DFT results

formula  space group  method  result
orthorhombic NaGe$_2$N$_3$  Cmc2$_1$  DFT-r2SCAN  formation energy -0.2 eV per atom
hexagonal Be$_3$Cu$_2$Ca  P6/mmm  DFT-PBEsol  magnetic moment 0.0 μB per atom
Y2MgOs  Fm-3m  r²SCAN+rVV10  formation energy -0.1 eV per atom
In2Hf4N3  P-3m1  DFT-r2SCAN  magnetic moment 0.0 μB per atom